orthorhombic Na2MnSO4F2 (space group No. 63) / r2SCAN / volume 12 A^3/atom